Simulation summary

HSE06 gives a complex of beryllium replacing gallium and indium replacing gallium (Be_Ga–In_Ga) in β-Ga2O3 (C2/m, monoclinic) (charge 0, spin 1/2, on the Ga site with 4 O at a mean 1.84 Å and the Ga site with 6 O at a mean 2.00 Å, about C1 symmetry, nucleus: O with 1 Be at 1.61 Å and 2 Ga at 1.83 to 1.94 Å, 2.55 Å from the atom with the most spin) a net p-electron spin within the atom's projector augmented-wave sphere of 0.046 electrons.
r²SCAN predicts that a Zn atom (bonded to 4 O; 3.70 Å from the defect) at interstitial H (charge -1; as a hydroxyl; nearest metals Zn at 2.5 Å, Zn at 2.5 Å, Zn at 2.6 Å, Zn at 2.7 Å and In at 2.9 Å) in amorphous InZnO_x (In/Zn = 1/5) (remark: not checked against measurements; a learned potential made the glass; it may ionize in a larger cell; metals trap two of the electrons, and in HSE06 such forms are almost never as stable as charge +1; includes a lasting rearrangement of the glass; without the cell's charged background, about 0.2 eV higher per unit of positive charge; with the core hole its sign may differ) has a Zn 1s XPS binding energy shift (initial-state approximation) referenced to the mean of all Zn sites in the defect-free film of 0.49 eV and an initial-state Zn 1s core-level shift (CLS) from the same atom's binding energy in the pristine structure of 0.20 eV.